{"compound": "elementary step CH3CH2OH* ⟶ CH3CHOH* + H* on a Rh(111) surface precovered with hexafluoroacetylacetonate at 1.3 nm⁻²", "system": "1.57 nm² cell, hfac: hexafluoroacetylacetonate", "method": "r2SCAN+rVV10//rev-vdW-DF2", "remark": "the same calculation in rev-vdW-DF2 missed its lab check on clean surfaces' barriers; the slab's lower magnetic state isn't used", "intrinsic activation energy of the surface step, from the adsorbed reactant [eV]": 0.81, "reverse barrier referenced to the products adsorbed separately [eV]": 0.83}
{"compound": "the reaction Mo(PhEt)2* → Mo(PhEt)* + PhEt* on Mo(321) precovered with 9.0 NH per nm²", "system": "1.67 nm² cell, PhEt: ethylbenzene", "method": "r2SCAN+rVV10//rev-vdW-DF2", "remark": "the same calculation in rev-vdW-DF2 missed its lab check on clean surfaces' barriers; the saddle has no imaginary mode on a rigid slab; the layer rearranges into a higher form than its reference, and a lower one may exist; the search may have missed a lower arrangement of the layer; getting through the layer probably has a higher barrier; the top lies below the separated reactants or products", "intrinsic activation energy of the surface step, from the adsorbed reactant [eV]": -0.22, "ETS − E(gas-phase reactant) [eV]": -1.08}